First-principles data

crystal & symmetry & system & theory & remark & formation enthalpy [eV] \\
\hline
Sr$_2$MoAlO$_6$ & Fm-3m & neutral Sr-site vacancy, 40-atom cell, μ$_i$ = μ$_i$(pure element) & r²SCAN+rVV10 & doubtful: it includes the strain energy of another functional's geometry & 5.0 \\
Cd$_5$S$_2$Te$_3$ & Imm2 & neutral Cd-site vacancy (next to 4 Te), 30-atom cell, μ$_i$ = μ$_i$(pure element) & LDA & doubtful: it includes the strain energy of another functional's geometry & 2.8 \\
V$_6$GeSb & Pm-3 & neutral N interstitial, 32-atom cell, μ$_i$ = μ$_i$(pure element) & PET-MAD-S 1.6 (machine-learned potential) & - & 0.1 \\
Ga2NP & Cm & neutral Li interstitial, 24-atom cell, from the pure elements & LDA & doubtful: it includes the strain energy of another functional's geometry & 0.1 \\
Nb$_4$AlC$_2$As & P-6m2 & neutral Nb-site vacancy (site 1 of 2), 32-atom cell, μ$_i$ = μ$_i$(pure element) & r²SCAN & - & 3.1 \\
GeSi$_4$C$_5$ & C2 & neutral antisite C on the Si sublattice (3-fold site), 40-atom cell, μ$_i$ = μ$_i$(pure element) & rev-vdW-DF2 & doubtful: it includes the strain energy of another functional's geometry & 2.4 \\
MgIn$_5$Se$_8$ & I-4m2 & neutral In-site vacancy (4-fold site), 28-atom cell, μ$_i$ = μ$_i$(pure element) & LDA & doubtful: it includes the strain energy of another functional's geometry & 1.4 \\
Sr$_5$BiAs$_2$ & I4/mcm & neutral Sr-site vacancy (3-fold site), 32-atom cell, μ$_i$ = μ$_i$(pure element) & r²SCAN & - & 1.7 \\
Hf$_3$Ru$_4$Al & R-3m & neutral Ru-site vacancy (14-fold site), 32-atom cell, μ$_i$ = μ$_i$(pure element) & PET-OMAD-S (machine-learned potential) & - & 2.5 \\
Ti$_3$PtC$_2$ & P6$_3$/mmc & neutral C-site vacancy, 48-atom cell, μ$_i$ = μ$_i$(pure element) & PBEsol & - & 2.0 \\
Ba$_4$GeBr$_4$ & C2/m & neutral Ba-site vacancy (next to 5 Br and 1 Ge), 27-atom cell, μ$_i$ = μ$_i$(pure element) & r²SCAN & - & 2.5 \\
Ga$_3$Al$_5$As$_8$ & Cm & neutral antisite As on the Ga sublattice (site 2 of 2), 64-atom cell, μ$_i$ = μ$_i$(pure element) & r²SCAN & - & 2.4 \\
LaTiO$_3$ & P-1 & neutral La-site vacancy, 30-atom cell, μ$_i$ = μ$_i$(pure element) & MACE-MPA-0 (machine-learned potential) & - & 3.1 \\
HfZrTaS6 & P312 & neutral Zr interstitial, 27-atom cell, from the pure elements & OFR2 & doubtful: it includes the strain energy of another functional's geometry & -2.1 \\
Sr2ZrAlO6 & Fm-3m & neutral Sr-on-Zr antisite, 40-atom cell, from the pure elements & PBEsol & - & 9.3 \\
In3GaP3Sb & Amm2 & neutral Ga interstitial, 32-atom cell, from the pure elements & MACE-MPA-0 (machine-learned potential) & - & 1.9 \\
MgCdSSe & Cm & neutral Mg-site vacancy (next to 3 S and 1 Se), 36-atom cell, μ$_i$ = μ$_i$(pure element) & r²SCAN & - & 6.2 \\
Cd4Zn3Te7 & Imm2 & neutral Cd vacancy (site 3 of 4), 28-atom cell, from the pure elements & LDA & doubtful: it includes the strain energy of another functional's geometry & 2.6 \\
WMoS$_2$Te$_2$ & - & neutral W-site vacancy in a sheet, 36-atom cell, μ$_i$ = μ$_i$(pure element) & r²SCAN & - & 4.4 \\
Fe$_3$PtPd$_2$ & Pmmm & neutral antisite Pt on the Fe sublattice (next to 4 Fe and 8 Pd), 36-atom cell, μ$_i$ = μ$_i$(pure element) & PBEsol & - & -0.2 \\
NiAg$_2$Al$_3$ & P-6m2 & neutral Al-site vacancy (3-fold site), 24-atom cell, μ$_i$ = μ$_i$(pure element) & rSCAN & doubtful: it includes the strain energy of another functional's geometry & 1.6 \\
Ga$_2$B$_5$N$_6$As & Cm & neutral N-site vacancy (site 5 of 6), 42-atom cell, μ$_i$ = μ$_i$(pure element) & r²SCAN & - & 3.2 \\
Ti6RuAlC4 & P-6m2 & neutral Ti vacancy (site 3 of 3), 48-atom cell, from the pure elements & r²SCAN & - & 7.8 \\
CdHg$_5$Se$_2$Te$_4$ & Cm & neutral Te-site vacancy (site 1 of 4), 36-atom cell, μ$_i$ = μ$_i$(pure element) & SevenNet-0 (machine-learned potential) & - & 1.0 \\
Mg$_3$Ga$_{13}$ & Amm2 & neutral Mg-site vacancy (next to 10 Ga and 2 Mg), 32-atom supercell, Mg-rich conditions & MACE-MPA-0 (machine-learned potential) & - & 0.6 \\
BSF & Amm2 & neutral Li interstitial, 24-atom cell, μ$_i$ = μ$_i$(pure element) & LDA & doubtful: it includes the strain energy of another functional's geometry & -0.8 \\
Ba$_2$Pt$_5$Cu$_5$ & Pmmm & neutral Pt-site vacancy (next to 4 Cu and 4 Pt), 24-atom cell, μ$_i$ = μ$_i$(pure element) & PBEsol & - & 1.9 \\
SrAl$_{12}$ & I4/mmm & neutral Al-site vacancy (site 3 of 3), 52-atom supercell, Al-rich conditions & r²SCAN & - & 0.5 \\
Ta$_4$Al$_3$ & P6/mmm & neutral antisite Ta on the Al sublattice, 28-atom supercell, Al-rich conditions & PBEsol & - & 1.0 \\
Sc$_2$CoGa & P4/mmm & neutral antisite Sc on the Co sublattice, 32-atom cell, μ$_i$ = μ$_i$(pure element) & HSE06 & doubtful: it includes the strain energy of another functional's geometry & 2.8 \\
NbW3S6Se2 & Imm2 & neutral S vacancy (next to 1 Nb and 2 W), 24-atom cell, from the pure elements & PET-OMat-S (machine-learned potential) & doubtful: it includes the strain energy of another functional's geometry & 3.3 \\
La$_2$Pd$_2$PAsO$_2$ & P4mm & neutral La-site vacancy (site 1 of 2), 32-atom cell, μ$_i$ = μ$_i$(pure element) & MACE-MPA-0 (machine-learned potential) & - & 7.6 \\